We ran HSE06-D3//r²SCAN+rVV10 on BI3 adsorbed on α-cristobalite SiO2(101) with 4.9 single silanols per nm² (coverage 0.61 per nm², intact) (remark: the same calculation in r2SCAN+rVV10 missed its lab check) and found that its ΔE_ads (negative means binding) is -1.22 eV.